Calculated properties

gas-phase oxidative addition of NH3 to the rhodium complex Rh(hfac)(CO)2, yielding RhH(hfac)(NH2)(CO)2, hfac: hexafluoroacetylacetonate by ωB97X-D3(BJ) → separation in the product of the nitrogen and hydrogen atoms whose bond was cleaved 2.51 Å, residual N···H Mayer bond order in the product after cleavage of that bond 0.02, new Rh–N bond length in the product 2.00 Å, Mayer bond index for the Rh-N bond formed in the product 0.96, new Rh–H bond length in the product 1.53 Å, Mayer bond index for the Rh-H bond formed in the product 0.90